Calculated properties

BaO₆SnSrZr [No. 84] | HSE06 | calculated minimum direct band gap: 5.841 eV
K5NaS3 [P-62m] | HSE03 | calculated minimum direct band gap: 2.083 eV
GaAlB3N5 [R3m], -1.5% biaxial strain in the (11-20) plane | PBEsol | calculated minimum direct band gap: 3.499 eV
As₂Ga₄InP₃ [No. 160] | PBEsol | calculated minimum direct band gap: 0.714 eV